Calculated properties

With PBEsol, we obtain for In4Al2N3As3 (P3m1) a mean density of states in a window of roughly ±0.4 eV centred on E_F of 0.149 states/eV per atom.
With PBEsol, we obtain for Rh2Pt4In7Sn (Pm) a mean density of states in a window of roughly ±0.4 eV centred on E_F of 0.493 states/eV per atom.